optB86b-vdW predicts that a bilayer of PtSSe (S-Pt-Se from the bottom) on ZrS2 in AbC AcB stacking (bottom-up stacking notation, uppercase anions, strained into a commensurate 1×1 cell) (remark: not checked against measurements; sensitive to the choice of valence shells) has an interlayer spacing d (between the facing atomic planes) of 2.915 Å.

rev-vdW-DF2 predicts that monolayer SnSSe on monolayer SnS2, S-Sn-Se from the bottom, in AbC AbC stacking (bottom-up stacking notation, uppercase anions, strained into a commensurate 1×1 cell) (remark: not checked against measurements; sensitive to the choice of valence shells) has an interlayer spacing d (between the facing atomic planes) of 2.853 Å.

r²SCAN+rVV10 predicts that a parallel bilayer of CdBr2 in AbC AbC stacking (sites lettered from the bottom, anions in capitals) has an interlayer spacing d (between the facing atomic planes) of 3.180 Å, an interlayer C-mode frequency (rigid-layer approximation) of 13.2 1/cm and a rigid-layer compressional mode frequency of 25.9 1/cm.

rev-vdW-DF2 gives bilayer MgI2 at 0° twist with the stacking sequence AbC AbC (site order: bottom to top, uppercase = anion) (remark: not checked against measurements; sensitive to the choice of valence shells) an interlayer spacing d (between the facing atomic planes) of 3.498 Å.

r²SCAN+rVV10 gives a bilayer of HfSSe (S-Hf-Se from the bottom) in AbC AcB stacking (site order: bottom to top, uppercase = anion) an interlayer spacing d (between the facing atomic planes) of 3.155 Å, an interlayer C-mode frequency (rigid-layer approximation) of 12.0 1/cm and a rigid-layer compressional mode frequency of 27.7 1/cm.

DFT-LDA predicts that a bilayer of MoSiGeN4 (N-Ge-N-Mo-N-Si-N from the bottom) on WSi2N4 in AbBcBbA BaAcAaB stacking (bottom-up stacking notation, uppercase anions, strained into a commensurate 1×1 cell) (remark: not checked against measurements) has an interlayer spacing d (between the facing atomic planes) of 2.800 Å, an electrostatic potential jump from the vacuum below to the vacuum above of 638.8 mV, an interlayer C-mode frequency (rigid-layer approximation) of 22.0 1/cm and a rigid-layer compressional mode frequency of 28.5 1/cm.

r²SCAN+rVV10 predicts that a bilayer of ZrSSe (S-Zr-Se from the bottom) on ZrS2 in AbC AcB stacking (sites lettered from the bottom, anions in capitals, strained to a common lattice) (remark: not checked against measurements) has an interlayer spacing d (between the facing atomic planes) of 3.069 Å, an electrostatic potential jump from the vacuum below to the vacuum above of -29.5 mV, an interlayer C-mode frequency (rigid-layer approximation) of 15.4 1/cm, a rigid-layer compressional mode frequency of 36.1 1/cm and a transferred electron density Δn (bottom layer → top layer) of -0.72 ×10¹² cm⁻².

optB86b-vdW gives AbbA BaaB stacking of GaSe-type Ga2SSe (S-Ga-Ga-Se from the bottom) on GaSe-type Ga2SSe (Se-Ga-Ga-S from the bottom) (site order: bottom to top, uppercase = anion) (remark: not checked against measurements; sensitive to the choice of valence shells) an interlayer spacing d (between the facing atomic planes) of 3.134 Å.

optB86b-vdW gives a parallel bilayer of CdI2-type ZnBr2 on ZrSe2, strained to a common lattice, AbC AbC stacked (bottom-up stacking notation, uppercase anions, strained into a commensurate 1×1 cell) (remark: not checked against measurements; sensitive to the choice of valence shells) an interlayer spacing d (between the facing atomic planes) of 3.123 Å.

DFT-LDA gives a bilayer of α-In2Se3-type Ga2Te3 (fourfold side up) on α-In2Se3-type Ga2Te3 (fourfold side down) in AbBcA BcAaB stacking (site order: bottom to top, uppercase = anion) (remark: not checked against measurements; rough, as the gap is nearly or fully closed; a layer's own planes slip at some shifts, so it may keep its form only by symmetry) an interlayer spacing d (between the facing atomic planes) of 2.807 Å, an interlayer C-mode frequency (rigid-layer approximation) of 16.8 1/cm and a rigid-layer compressional mode frequency of 21.8 1/cm.

rev-vdW-DF2 gives bilayer MoSSe with the S–S interface (Se–Mo–S/S–Mo–Se) and AbA BcB stacking (in-plane lattice strained +4% along both axes, site letters run upward, cations lowercase and anions uppercase) (remark: not checked against measurements; sensitive to the choice of valence shells) an interlayer spacing d (between the facing atomic planes) of 2.918 Å.

rev-vdW-DF2 gives bilayer GaSe (parallel, AbbA BccB stacking) (in-plane lattice strained +2% along both axes, site letters run upward, cations lowercase and anions uppercase) (remark: not checked against measurements; sensitive to the choice of valence shells) an interlayer spacing d (between the facing atomic planes) of 3.165 Å.

DFT-LDA predicts that a bilayer of HfSSe (Se-Hf-S from the bottom) on SnS2 in AbC AcB stacking (bottom-up stacking notation, uppercase anions, strained into a commensurate 1×1 cell) (remark: not checked against measurements) has an interlayer spacing d (between the facing atomic planes) of 2.931 Å, an electrostatic potential jump from the vacuum below to the vacuum above of 178.9 mV, an interlayer C-mode frequency (rigid-layer approximation) of 14.8 1/cm and a rigid-layer compressional mode frequency of 32.4 1/cm.

rev-vdW-DF2 gives an antiparallel bilayer of MgBr2 on ZrSe2 in AbC AcB stacking (sites lettered from the bottom, anions in capitals, strained to a common lattice) (remark: not checked against measurements; sensitive to the choice of valence shells) an interlayer spacing d (between the facing atomic planes) of 3.171 Å.

rev-vdW-DF2 gives a bilayer of MoSiGeN4 (N-Ge-N-Mo-N-Si-N from the bottom) on MoSi2N4 in AbBcBbA BaAcAaB stacking (bottom-up stacking notation, uppercase anions, strained into a commensurate 1×1 cell) (remark: not checked against measurements) an interlayer spacing d (between the facing atomic planes) of 2.858 Å, an electrostatic potential jump from the vacuum below to the vacuum above of 636.5 mV, an interlayer C-mode frequency (rigid-layer approximation) of 22.2 1/cm and a rigid-layer compressional mode frequency of 32.5 1/cm.

DFT-LDA gives a bilayer of GaSe-type GaInS2 (S-Ga-In-S from the bottom) on ZrS2 in AbC AccA stacking (bottom-up stacking notation, uppercase anions, strained into a commensurate 1×1 cell) (remark: not checked against measurements) an interlayer spacing d (between the facing atomic planes) of 2.876 Å, an electrostatic potential jump from the vacuum below to the vacuum above of -369.3 mV, an interlayer C-mode frequency (rigid-layer approximation) of 18.4 1/cm and a rigid-layer compressional mode frequency of 37.4 1/cm.

DFT-LDA gives a bilayer of SnSSe (S-Sn-Se from the bottom) in AbC AbC stacking (site order: bottom to top, uppercase = anion) (remark: not checked against measurements) an interlayer spacing d (between the facing atomic planes) of 2.734 Å, an electrostatic potential jump from the vacuum below to the vacuum above of 439.2 mV, an interlayer C-mode frequency (rigid-layer approximation) of 22.7 1/cm and a rigid-layer compressional mode frequency of 30.9 1/cm.

DFT-LDA predicts that a bilayer of HfSSe (Se-Hf-S from the bottom) on ZrS2 in AbC AcB stacking (bottom-up stacking notation, uppercase anions, strained into a commensurate 1×1 cell) (remark: not checked against measurements) has an interlayer spacing d (between the facing atomic planes) of 2.903 Å, an electrostatic potential jump from the vacuum below to the vacuum above of 165.5 mV, an interlayer C-mode frequency (rigid-layer approximation) of 15.7 1/cm and a rigid-layer compressional mode frequency of 37.8 1/cm.

DFT-LDA gives a parallel bilayer of GaSe-type AlS on HfS2 in AbC AbbA stacking (sites lettered from the bottom, anions in capitals, strained to a common lattice) (remark: not checked against measurements) an interlayer spacing d (between the facing atomic planes) of 2.890 Å, an electrostatic potential jump from the vacuum below to the vacuum above of 130.3 mV, an interlayer C-mode frequency (rigid-layer approximation) of 21.2 1/cm and a rigid-layer compressional mode frequency of 38.8 1/cm.

DFT-LDA predicts that an antiparallel bilayer of CdI2-type PbCl2 with AbC AcB stacking (site order: bottom to top, uppercase = anion) (remark: not checked against measurements) has an interlayer spacing d (between the facing atomic planes) of 2.498 Å, an electrostatic potential jump from the vacuum below to the vacuum above of -113.2 mV, an interlayer C-mode frequency (rigid-layer approximation) of 20.4 1/cm, a rigid-layer compressional mode frequency of 28.1 1/cm and a ⟨φ⟩_top − ⟨φ⟩_bottom (layer averages of the electrostatic potential at the atoms) of -114.0 mV.

r²SCAN+rVV10 gives a bilayer of α-In2Se3-type Al2Te3 (fourfold side down) in AbBcA BcCaB stacking (sites lettered from the bottom, anions in capitals) (remark: rough, as the gap is nearly or fully closed) an interlayer spacing d (between the facing atomic planes) of 3.543 Å, an interlayer C-mode frequency (rigid-layer approximation) of 11.6 1/cm and a rigid-layer compressional mode frequency of 19.8 1/cm.

r²SCAN+rVV10 gives a bilayer of GaSe-type In2SSe (S-In-In-Se from the bottom) on GaSe-type In2SSe (Se-In-In-S from the bottom) in AbbA BccB stacking (sites lettered from the bottom, anions in capitals) (remark: not checked against measurements) an interlayer spacing d (between the facing atomic planes) of 2.974 Å, an electrostatic potential jump from the vacuum below to the vacuum above of 34.2 mV, an interlayer C-mode frequency (rigid-layer approximation) of 15.1 1/cm, a rigid-layer compressional mode frequency of 24.9 1/cm, a ⟨φ⟩_top − ⟨φ⟩_bottom (layer averages of the electrostatic potential at the atoms) of 33.0 mV and a transferred electron density Δn (bottom layer → top layer) of -0.31 ×10¹² cm⁻².

DFT-LDA gives an antiparallel two-layer stack with SnSe2 below, MgBr2 above and atomic planes ordered AbC AcB from the bottom up (bottom-up stacking notation, uppercase anions, strained into a commensurate 1×1 cell) (remark: not checked against measurements) an interlayer spacing d (between the facing atomic planes) of 3.096 Å, an electrostatic potential jump from the vacuum below to the vacuum above of 174.9 mV, an interlayer C-mode frequency (rigid-layer approximation) of 14.8 1/cm and a rigid-layer compressional mode frequency of 29.4 1/cm.

optB86b-vdW gives a parallel bilayer of CdI2-type ZnCl2 on HfS2, strained to a common lattice, AbC AbC stacked (bottom-up stacking notation, uppercase anions, strained into a commensurate 1×1 cell) (remark: not checked against measurements) an interlayer spacing d (between the facing atomic planes) of 3.020 Å, an electrostatic potential jump from the vacuum below to the vacuum above of 77.8 mV, an interlayer C-mode frequency (rigid-layer approximation) of 17.5 1/cm and a rigid-layer compressional mode frequency of 34.9 1/cm.